Compound; Space group; System; Method; Remark; Result
amorphous SiO2 with 4.1 OH per 100 Å² of surface; -; reaction O-H* + CCTBA → O-Co2(CO)6(C6H10·H)* (CCTBA = dicobalt hexacarbonyl tert-butylacetylene), surface cell area 1.45 nm², p = 10 Pa; transition-state theory on rev-vdW-DF2//r2SCAN+rVV10; "this method missed its lab check on sticking probabilities; one patch of a glass that a learned potential made; the adsorbed and transition states count from slightly different forms of the surface; the product can fall back, so it assumes a further step that takes 1 s; the reference surface relaxed to a lower form; the slab has a lower form; with estimated vibrations"; "log10(net TOF / s⁻¹) at 150 °C, without competing reactions -13.7; log10(net TOF / s⁻¹) at 250 °C, without competing reactions -14.2; log10(net TOF / s⁻¹) at 350 °C, without competing reactions -14.6; log10(net TOF / s⁻¹) at 450 °C, without competing reactions -14.8"
gaseous TaFCl⁻; -; triplet, anion of: chlorofluorotantalum; ωB97M-V//ωB97X-D3(BJ); "the singlet is spin-contaminated, so the true gap is probably about twice this; a ground state's spin is unsure"; singlet–triplet electronic energy gap (E_S − E_T) 0.32 eV
clean CoSi2(111) surface with Si–Co–Si trilayer termination; -; Ti atom (bonded to 4 N, and to Co of the surface) of intact adsorbed Ti(NMe2)4, surface concentration Γ = 0.91 nm⁻²; RPBE ΔSCF on r2SCAN+rVV10 geometries; "not checked against measurements; less sure for a transition metal in a compound"; core-level Ti 2p3/2 binding-energy shift (relative to Ti bonded to 4 N in gaseous Ti(NMe2)4, after adding the adsorbate-free surface's work function) -0.13 eV
wurtzite AlN alloyed with Lu at 8.33% of the cation sites; -; (0001)-oriented film at 0% biaxial strain, single Al44Lu4N48 special quasirandom structure, monodomain; r2SCAN+rVV10; not checked against measurements; "stiffness matrix element C11 368 GPa; stiffness matrix element C12 142 GPa; stiffness matrix element C13 117 GPa; stiffness matrix element C33 330 GPa; stiffness matrix element C44 113 GPa"
cubic Sc2O3; Ia-3; C on O's site; DFT (r2SCAN); the spin is unsure; no. of unpaired e⁻ (charge -2) 0.0
O–Si bond scission of SiO* to O* + Si* over the Al termination of Al3Ta(110); -; -; harmonic transition-state theory on RPBE//rev-vdW-DF2; -; "log10 k_f(200 °C) in s⁻¹ 11.9; log10 k_f(300 °C) in s⁻¹ 12.0; log10 k_f(400 °C) in s⁻¹ 12.1; base-10 logarithm of the per-site reverse rate constant in s⁻¹ at 300 °C and unit coverages 9.3; log10 of the reactive sticking probability at 300 °C 0.0"
sinoite (disilicon dinitride oxide); -; H interstitial neighboring Si-site Al (H(i)–Al(Si)), charge -1, spin 1/2, about C1 symmetry, nucleus: Si with 1 O at 1.62 Å and 3 N at 1.71 to 1.73 Å, 2.89 Å from the atom with the most spin; PBEsol on HSE06 geometries; this charge is never the stable one; net unpaired spin inside the atomic Voronoi polyhedron 0.000 electrons
amorphous In-Ga-Zn-O (In:Ga:Zn = 1:1:4); -; "Zn atom (bonded to 4 O; 3.90 Å from the defect) at an O vacancy (charge 0; the missing O was bonded to 2 In and 2 Zn; nearest metals In at 1.8 Å, In at 2.2 Å, Zn at 2.4 Å, Zn at 3.0 Å and Zn at 3.4 Å)"; DFT (r2SCAN); "not checked against measurements; a learned potential made the glass; it may ionize in a larger cell; with the core hole its sign may differ"; "initial-state chemical shift of the Zn 1s binding energy from its mean in the defect-free film 0.21 eV; initial-state zinc 1s core-electron binding energy minus that of the same atom without the defect 0.11 eV"
unpassivated germanium (100) in the p(2×2) tilted-dimer structure; -; "surface Ge atom (bonded to 3 Ge, and to C of the adsorbate; 0.4 Å below the adsorbate-free surface's top heavy atom) beside reacted ZnEt2 (split into C2H5Zn (on Ge) and C2H5 (on Ge)), surface concentration Γ = 0.78 nm⁻²"; r2SCAN ΔSCF on r2SCAN+rVV10 geometries; "its lab check passed, but had no case like this; a 3p hole stands in for the 3d one; other products may be lower"; "BE(Ge 3d5/2) relative to E_vac of the surface prior to adsorption (single-line experimental calibration) 33.95 eV; Ge 3d5/2 core-level shift with respect to the substrate line 0.15 eV; Ge 3d5/2 CLS in the initial-state approximation, relative to the substrate peak 0.00 eV; final-state component of the Ge 3d5/2 CLS (referenced to the substrate line) 0.15 eV"
antipolar orthorhombic (Pbca) Hf0.5Zr0.5O2 with La on 3.12% of the cation sites and Ta on 3.12% of the cation sites; -; stress-free, one quasi-random Hf15Zr15LaTaO64 cell; DFT (r2SCAN); not checked against measurements; energy referenced to the polar Pca21 structure -13.0 meV per formula unit
Cl2 adsorbed on amorphous Al2O3 with 7.2 OH per nm²; -; coverage 0.90 per nm², intact; r2SCAN+rVV10; "one small patch, and a learned potential made the glass; the surface is metastable, as it has a lower form"; "shortest Cl(adsorbate)-O(surface) bond length 2.34 angstrom; shortest donor-H-to-acceptor distance in O-H···Cl hydrogen bonds from the surface 2.42 angstrom; largest adsorption-induced change in Cl-Cl bond length 0.090 angstrom"
layered hexagonal AlN constrained to remain unbuckled with Sc/(total cations) = 25% and the dopants filling entire cation rows along the c direction; -; Al36Sc12N48 supercell, zero stress; HSE06 on r2SCAN+rVV10 geometries; not checked against measurements; "highest occupied level relative to that of the wurtzite phase, aligned at the anions 1.42 eV; conduction-band offset relative to the wurtzite phase, aligned at the anions -0.69 eV"